An O atom (bonded to 1 In, 1 Ga and 1 Zn; 3.76 Å from the defect) at an O vacancy (charge +2; the missing O was bonded to 1 Ga and 2 Zn; nearest metals Zn at 1.9 Å, Zn at 2.0 Å, Ga at 2.2 Å, Zn at 3.3 Å and Ga at 3.5 Å) in a-InGaZnO4 (low density, 5.24 g/cc) was studied in HSE06 on r2SCAN geometries (remark: such values missed their lab check; a learned potential made the glass), where its C_Q(¹⁷O) equals 3.05 MHz.
Within LAK on r2SCAN geometries, an O atom (bonded to 1 In, 1 Ga and 2 Zn; 3.93 Å from the defect) at an O vacancy (charge +2; the missing O was bonded to 2 In, 1 Ga and 1 Zn; nearest metals Ga at 2.1 Å, In at 2.4 Å, In at 2.5 Å, Zn at 2.7 Å and In at 3.0 Å) in amorphous mixed oxide of indium, gallium and zinc in the atomic proportions 4:2:3 (remark: such values missed their lab check; a learned potential made the glass) is found to have a C_Q(¹⁷O) of 1.27 MHz.